Formula; Space group; Case; Functional; Remark; Result
AuTeSe; P2/c; neutral gold-on-selenium antisite defect (AuSe), supercell size: 24 atoms; GGA-PBEsol; -; density of states within about 0.4 eV of the Fermi level 0.386 states/eV per atom
AgHgF6; P-1; neutral fluorine self-interstitial (F_i), supercell size: 32 atoms; r²SCAN; -; density of states within about 0.4 eV of the Fermi level 0.201 states/eV per atom
Ti3Ta2Nb2Ru7; Pm; -; BEEF-vdW; -; density of states within about 0.4 eV of the Fermi level 0.614 states/eV per atom
Pt3Ni4; R-3m; -; r2SCAN-L; -; "density of states within about 0.4 eV of the Fermi level 1.239 states/eV per atom; spin polarisation near the Fermi level -48.11 %; largest spin moment on one atom 0.787 μB"
ScFe5Ga7; Cm; neutral Fe vacancy (next to 4 Fe and 6 Ga), 26-atom cell; r2SCAN+rVV10; -; "density of states within about 0.4 eV of the Fermi level 0.437 states/eV per atom; spin polarisation near the Fermi level -21.81 %; net spin moment of the cell 20.77 μB; largest spin moment on one atom 2.705 μB"
Co5Ni2Ga; Amm2; neutral cobalt-on-nickel antisite defect (CoNi) (site 1 of 2), supercell size: 32 atoms; SOGGA11; -; "density of states within about 0.4 eV of the Fermi level 1.208 states/eV per atom; spin polarisation near the Fermi level -50.44 %; net spin moment of the cell 33.45 μB; largest spin moment on one atom 1.594 μB"
As8Te3; C2/m; -; HSE06+D3(BJ); doubtful: the average over energy may be far from the value at the Fermi level itself, and can even change the other way; density of states within about 0.4 eV of the Fermi level 0.135 states/eV per atom
VMo7; P4/mmm; -; vdW-DF3-opt1; -; density of states within about 0.4 eV of the Fermi level 0.587 states/eV per atom
Ir8Pt; C2/m; -; SOGGA; -; density of states within about 0.4 eV of the Fermi level 1.013 states/eV per atom
BaTa5O8; P4/m; neutral missing tantalum atom (VTa) (4-fold site), supercell size: 28 atoms; r²SCAN; -; density of states within about 0.4 eV of the Fermi level 0.221 states/eV per atom
Nb4Ag3AuIn4; Imm2; -; GGA-PBEsol; -; "density of states within about 0.4 eV of the Fermi level 0.928 states/eV per atom; energy of mixing from NbAuIn and NbAgIn in the P63/mmc structure -0.253 meV/atom"
Co3BSn; Pm-3m; neutral Sn vacancy, 35-atom cell; r²SCAN; -; "density of states within about 0.4 eV of the Fermi level 0.507 states/eV per atom; spin polarisation near the Fermi level -16.49 %; net spin moment of the cell 17.82 μB; largest spin moment on one atom 1.028 μB"